Measurements on NiSi (Pnma) find a formation enthalpy of -89.6 kJ/mol (298 K). orthorhombic NiSi (Pnma, #62) was studied in DFT (PBEsol) (remark: doubtful: it includes the strain energy of another functional's geometry), where its ΔEf equals -0.6 eV per atom. A sheet of Hf3TiS8 (P2/m) (1 layer) was studied in rev-vdW-DF2 (remark: doubtful: it includes the strain energy of another functional's geometry), where its ΔEf equals -1.6 eV per atom.